Simulation summary

Task: estimate the DD-PBE0 on HSE06 geometries result for a tantalum atom occupying an aluminum lattice site (Ta<sub>Al</sub>) in α-Al<sub>2</sub>O<sub>3</sub> (charge -3, spin 1/2, about C1 symmetry, nucleus: Al with 4 O at 1.80 to 2.12 Å, 2.67 Å from the atom with the most spin) (remark: this charge is never the stable one).
Answer: aluminum-27 nuclear quadrupole coupling eQV_zz/h 9.20 MHz and ∫(ρ↑ − ρ↓) dV over the atom's Voronoi cell 0.040 electrons

Task: estimate the r2SCAN on HSE06 geometries result for the complex formed by a hafnium atom occupying an aluminum lattice site and a hydrogen interstitial (Hf<sub>Al</sub>–H<sub>i</sub>) in AlN (charge +1, spin 1/2, about Cs symmetry, nucleus: Al with 4 N at 1.88 to 1.90 Å, 3.91 Å from the atom with the most spin, mean of 2 alike) (remark: this charge is never the stable one; the sign means little, as η is near 1).
Answer: aluminum-27 nuclear quadrupole coupling eQV_zz/h 1.97 MHz